r2SCAN+rVV10//rev-vdW-DF2 gives RuO(CH₂CHCHCH₂) adsorbed on the Ru(101̄5) surface precovered with 8.9 × 10^14 O atoms/cm² (supercell area of 1.35 nm²) (remark: the same calculation in rev-vdW-DF2 missed its lab check on clean surfaces; the layer rearranges into a higher form than its reference, and a lower one may exist; a bond is so stretched that an adsorbate may be little more than its pieces; the search may have missed a lower arrangement of the layer) an adsorption energy relative to that on the clean surface (positive = destabilized) of 2.45 eV.